1. RbK2PuF6 (space group P21/c): r2SCAN+U electrons per atom (filled shells, Rb 4p) 6.0, band centre from the valence band top (filled shells, Rb 4p) -11.15 eV, electrons per atom (filled shells, K 3p) 6.0, band centre from the valence band top (filled shells, K 3p) -13.91 eV, electrons per atom (filled shells, Pu 6d) 0.9, band centre from the valence band top (filled shells, Pu 6d) -5.62 eV
2. Sc2RuGa2 (space group C2/m): r2SCAN meta-GGA electrons per atom (filled shells, Sc 3d) 1.8, band centre from the Fermi level (filled shells, Sc 3d) -1.80 eV, electrons per atom (filled shells, Ru 4d) 7.5, band centre from the Fermi level (filled shells, Ru 4d) -2.20 eV, electrons per atom (filled shells, Ga 4s) 1.2, band centre from the Fermi level (filled shells, Ga 4s) -6.60 eV
3. Pt5GaSi (space group P4/mmm): r2SCAN meta-GGA colour CIELAB (L*) 82, colour CIELAB (a*) 1, colour CIELAB (b*) -1, colour CIELAB (C*) 2
4. Ce4O4I3Cl (space group P4mm): HSE06 hybrid DFT calculated band gap 2.84 eV
5. Pt4Cu3Sb (space group I4/mmm): r2SCAN meta-GGA interband ε2 (0.5 eV) 30, interband ε2 (0.75 eV) 18, interband ε2 (1 eV) 19, interband ε2 (1.25 eV) 22, interband ε2 (1.5 eV) 21, interband ε2 (2 eV) 20
6. Ag2S2O7 (space group P-1): r2SCAN meta-GGA electron density of states mass 0.50 m_e, effective density of conduction states at 300 K 9e+18 per cm³, distance to the next conduction band 2.06 eV, hole mass 3.0 m_e, hole density of states mass 3.6 m_e, effective density of valence states at 300 K 1.7e+20 per cm³
7. Sr2Sb2O2Te3 (space group C2/m): r2SCAN+rVV10 quadrupole coupling size (Sb) 147 MHz, highest NQR line (Sb) 43.2 MHz, field gradient Vzz (O) 8.66 ×10²¹ V/m², field gradient's asymmetry (O) 0.03, quadrupole coupling size (O) 5.36 MHz, highest NQR line (O) 1.61 MHz
8. C7H7NO2 (space group P21): r2SCAN + SOC valence spin splitting 2 meV, conduction spin splitting 0.00 meV
9. Sc3Pd2Au3 (space group P-62m): r2SCAN meta-GGA shear modulus 42.5 GPa, Young's modulus 114 GPa, Poisson ratio 0.34, density 10.6 g/cm³, hydrostatic bulk modulus 116 GPa, universal anisotropy index 0.13
10. YCrTaO6 (space group P-31c): r2SCAN+U volume 12.2 Å³/atom
11. Pt7Ge (space group Fm-3m): r2SCAN meta-GGA interband ε2 (0.5 eV) 139, interband ε2 (0.75 eV) 111, interband ε2 (1 eV) 90, interband ε2 (1.25 eV) 48, interband ε2 (1.5 eV) 28, interband ε2 (2 eV) 24
12. Ba2AsF7 (space group C2/c): r2SCAN meta-GGA electron mass (along b) 1.8 m_e, electron mass (at 5° from c) 3.4 m_e, electron mass (at 5° from the normal to the bc plane) 12 m_e